antiperovskite La$_{3}$InN was studied in r²SCAN, where its density of states within about 0.2 eV of the Fermi energy equals 0.439 states/eV per atom.